Simulation summary

trigonal PbSi5C6 in P3m1, nitrogen substitutional on carbon (site 6 of 6), 16.7% N doping by DFT-LDA → calculated ε(lowest unoccupied) − ε(highest occupied) 0.000 eV
cubic InGa3Sb4 in P-43m by SCAN → calculated ε(lowest unoccupied) − ε(highest occupied) 0.000 eV